Calculated properties

r2SCAN+D3(BJ)-ATM gives WMo3S5Se3 in Cm (+2.4% biaxial strain in the (100) plane) an electron effective mass m* of 0.55 m_0.

DFT-PBEsol gives tetragonal Li2PbGeS4 in I-4 ((001) in-plane biaxial strain of -3%, no out-of-plane cell relaxation) an electron effective mass m* of 0.82 m_0.